DFT results

[r2SCAN+rVV10] La₄PtTe₂Se (space group P2/m, no. 10) (remark: metallic, and in good metals electrons carry most of the heat): Pugh ratio (K/G) = 2.24, longitudinal wave velocity = 3.70 km/s, transverse wave speed cT = 1.96 km/s, Debye sound velocity vD = 2.19 km/s, Debye temperature = 208 K, minimum lattice thermal conductivity = 0.43 W/(m K)
[r²SCAN] Lu₃Ru (space group Pnma, no. 62): average net Bader charge per Lu atom = 0.97 e, average net Bader charge per Ru atom = -2.91 e
[r²SCAN] TiTa₂Fe₈Al (space group P3m1, no. 156): Drude plasma frequency = 2.62 eV, rms electron group velocity at EF = 2.28 ×10⁵ m/s, ρ·λ = 17.4 ×10⁻¹⁶ Ω m², minimum unscreened plasma frequency = 2.55 eV, highest plasma frequency ωp in any direction = 2.77 eV, product of bulk resistivity and mean free path (ρ0λ) along the optimal axis = 15.4 ×10⁻¹⁶ Ω m²
[r²SCAN] BaVTeO6 (space group P-31c): magnetic moment per atom = 0.0 Bohr magnetons per atom
[r2SCAN+U shifted to the HSE06 gap] Ba₅Y₈Mn₄O₂₁ (space group I4/m, no. 87): direct absorption edge (α = 1 μm⁻¹) = 4.13 eV, computed absorption onset energy minus bandgap = 0.81 eV, direct absorption edge (α = 10 μm⁻¹) = 5.50 eV, direct contribution to the absorption coefficient at 589 nm = 0.00 per μm, theoretical maximum power conversion efficiency of a 0.5 μm thick solar cell from direct absorption = 0.4 %
[r²SCAN] Ca₂AuZn₆ (space group P-3m1, no. 164): unscreened free-carrier plasma energy ħω_p = 5.35 eV, minimum unscreened plasma energy over polarizations = 4.93 eV, lowest-energy plasmon = 11.37 eV, −Re(ε)/Im(ε) at a wavelength of 633 nm = 1.3, absorptance averaged over the solar spectrum in the opaque limit = 23 %, luminous transmittance of a 10 nm thick film = 26 %
[r²SCAN] LaScSn₆ (space group P4/mmm, no. 123): real part of the dielectric function at 633 nm = -18, imaginary part of the dielectric function at 633 nm = 26
[r²SCAN] Hf₄TaZn₃ (space group P4/mmm, no. 123): formation energy from the elements = -0.2 eV atom⁻¹
[HSE06] Ca₂PbMgTe₄ (space group P2/m, no. 10): computed minimum direct band gap = 2.64 eV, computed band gap with SOC = 2.00 eV, computed smallest same-k valence-to-conduction gap with SOC = 2.14 eV
[r²SCAN] ScAg₂ (space group I4/mmm, no. 139): ⟨V_Bader⟩(Sc) = 11.4 Å³, ⟨V_Bader⟩(Ag) = 22.1 Å³
[r²SCAN] Ca₂PdPt₃Sb₄ (space group P-4m2, no. 115): reflectance trough wavelength = 490 nm, R at the reflectance dip = 34 %
[HSE06] BaMnO3 (space group P-6m2): computed minimum direct band gap = 3.50 eV
[r²SCAN] PdHfF₆ (space group P-31c, no. 163): computed minimum direct band gap = 2.61 eV, computed band gap with SOC = 2.51 eV
[r²SCAN] Ca₂LaGa₄ (space group Immm, no. 71): elastic stiffness constant C11 = 125 GPa, elastic stiffness constant C12 = 22.9 GPa, elastic stiffness constant C13 = 27.4 GPa, elastic stiffness constant C22 = 75.6 GPa, elastic stiffness constant C23 = 36.4 GPa, elastic stiffness constant C33 = 92.9 GPa
[r2SCAN+rVV10] ZnIn₅Se₈ (space group F-43m, no. 216): interband part of Im ε(ω) at a photon energy of 3 eV = 5.0, interband part of Im ε(ω) at a photon energy of 5 eV = 10
[HSE06] AcCuZnP₂ (space group P3m1, no. 156): computed minimum direct band gap = 1.28 eV, computed band gap with SOC = 0.59 eV, computed smallest same-k valence-to-conduction gap with SOC = 1.26 eV